DFT results

With PBEsol, we obtain for a neutral I interstitial in NaNiO6I (P312) (27-atom cell, from the pure elements) a formation energy of 2.44 eV.

Calculations on MnAg₃Se₄ (I4̄2m) with PBEsol yield a bulk modulus of 61 GPa.